Computed values

diffusion of the interstitial O along the coincidence interface of NiAl(110) with Ta-terminated WC-type TaN(0001), near-coincidence 13:20 cell, rotated through 16.1°, TaN layer under 1.5% and -0.6% in-plane strain; RPBE (remark: the same calculation in r2SCAN missed its lab check; an idealized interface); segregation energy relative to the same defect in bulk NiAl (negative = favourable): -2.24 eV